Calculated properties

Formula, Space group, System, Functional, Remark, Substitution energy E_sub [eV]
LaPtSn, P31m, "In substituting for Sn, 1 in 9", optB88-vdW, doubtful: it includes the strain energy of another functional's geometry, 0.04
Ti5Ge3, No. 193, "Co_Ge, 1-in-12 replacement", HSE06, -, 2.70
Ag2Ti3, No. 139, "Zn_Ag, 1-in-18 replacement", HSE06, "doubtful: the cells may differ in a second way, such as a distortion that only some of them made, so their differences needn't come from the stated change", -0.66
RuMoVTa, No. 99, "Ti_Mo, 1-in-8 replacement", PBEsol, -, 0.15